| Formula | Case | Theory | Remark | Dissociation energy at 0 K [eV] |
|---|---|---|---|---|
| CH3CF3 → CF3CH2 + H (gas phase) | parent molecule: 1,1,1-trifluoroethane | ωB97M-V//ωB97X-D3(BJ) | not checked against measurements | 4.49 |
| CHFCl2 → CHFCl + Cl (gas phase) | - | ωB97M-V//ωB97X-D3(BJ) | not checked against measurements | 3.46 |
| the gas-phase dissociation SiMe2(vinyl) → SiMe2 + C2H3 | - | CCSD(T)//ωB97X-D3(BJ) | not checked against measurements | 3.08 |
| the gas-phase dissociation SnH2Me2 → SnHMe2 + H | - | r2SCAN-D4//ωB97X-D3(BJ) | not checked against measurements | 3.12 |
| gas-phase Mo(NH2)2 fragmentation yielding Mo(NH2) and NH2 | - | ωB97M-V//ωB97X-D3(BJ) | not checked against measurements; a structure keeps a stray imaginary mode | 3.60 |
| TaCl2(NH2) → TaCl(NH2) + Cl (gas phase) | - | r2SCAN-D4//ωB97X-D3(BJ) | not checked against measurements; a ground state's spin is unsure | 5.04 |
| CClBr3 → CBr3 + Cl (gas phase) | - | PBE0-D3(BJ)//ωB97X-D3(BJ) | not checked against measurements | 2.80 |
| gas-phase dissociation CoCp(NH3) → Co(NH3) + Cp | - | PBE0-D3(BJ)//ωB97X-D3(BJ) | not checked against measurements; a ground state's spin is unsure | 3.38 |
| gas-phase dissociation nPrOH → CH2CH2OH + CH3 | parent molecule: 1-propanol | ωB97M-V//ωB97X-D3(BJ) | not checked against measurements | 3.81 |
| ZrOBr → ZrO + Br (gas phase) | - | B2GP-PLYP-D3(BJ)//ωB97X-D3(BJ) | not checked against measurements; a ground state's spin is unsure | 4.24 |
| the gas-phase dissociation VCl3I → VCl3 + I | - | CCSD(T)//ωB97X-D3(BJ) | not checked against measurements; some of this molecule's thresholds have a large triples correction | 1.85 |
| gas-phase dissociation GaCl3(thf) → GaCl3 + THF | thf: tetrahydrofuran | r2SCAN-D4//ωB97X-D3(BJ) | not checked against measurements | 1.22 |
| gas-phase dissociation SnCl2(OiPr) → SnCl2 + OiPr | - | B2GP-PLYP-D3(BJ)//ωB97X-D3(BJ) | not checked against measurements | 1.42 |
| the gas-phase dissociation YCl2(NCO) → YCl(NCO) + Cl | - | CCSD(T)//ωB97X-D3(BJ) | not checked against measurements | 5.31 |
| NH2F → NHF + H (gas phase) | - | PBE0-D3(BJ)//ωB97X-D3(BJ) | not checked against measurements | 3.66 |
| RuHCl3 → RuCl3 + H (gas phase) | - | B2GP-PLYP-D3(BJ)//ωB97X-D3(BJ) | not checked against measurements; a ground state's spin is unsure | 2.42 |
| gas-phase dissociation HfCp2(OH) → HfCp2 + OH | - | PBE0-D3(BJ)//ωB97X-D3(BJ) | not checked against measurements; a ground state's spin is unsure | 5.34 |
| gas-phase BH(AsH3) fragmentation yielding BH and AsH3 | - | B2GP-PLYP-D3(BJ)//ωB97X-D3(BJ) | not checked against measurements; a ground state's spin is unsure; a species has a lower, rearranged form; the neutral has a lower form | 0.40 |
| gas-phase dissociation Mo(tBu)Cl5 → Mo(tBu)Cl4 + Cl | - | r2SCAN-D4//ωB97X-D3(BJ) | not checked against measurements; the neutral has a lower form | 1.64 |
| gas-phase dissociation RhCp(CO)(PH3) → Rh(CO)(PH3) + Cp | - | PBE0-D3(BJ)//ωB97X-D3(BJ) | not checked against measurements | 3.53 |
| the gas-phase dissociation GaH3(NCMe) → GaH2(NCMe) + H | NCMe: acetonitrile | CCSD(T)//ωB97X-D3(BJ) | not checked against measurements | 3.53 |
| gas-phase dissociation PhNO2 → Ph + NO2 | parent molecule: nitrobenzene | B2GP-PLYP-D3(BJ)//ωB97X-D3(BJ) | not checked against measurements | 3.07 |
| GeH2(PH3) → GeH(PH3) + H (gas phase) | - | CCSD(T)//ωB97X-D3(BJ) | not checked against measurements | 2.94 |
| the gas-phase dissociation InCl3(NCMe) → InCl2(NCMe) + Cl | NCMe: acetonitrile | B2GP-PLYP-D3(BJ)//ωB97X-D3(BJ) | not checked against measurements | 3.95 |